With optB86b-vdW, we obtain for a bilayer of GaSe-type Ga2SSe (Se-Ga-Ga-S from the bottom) on H-MoTe2 in AbA AbbA stacking (sites lettered from the bottom, anions in capitals, strained to a common lattice) (remark: not checked against measurements; sensitive to the choice of valence shells) an energy relative to AbA BccB stacking of 74.61 meV per unit cell and an interlayer spacing d (between the facing atomic planes) of 3.977 Å.